First-principles data

Cl_O defect in amorphous InGaZnO4 with a low mass density of 5.53 g cm⁻³, mean over sites by HSE06 (relaxed in HSE06) (remark: a learned potential made the glass; not checked against measurements; some of its traps are shallow in r2SCAN, and may ionise in a larger cell) => (1+/1-) CTL below the CBM -0.32 eV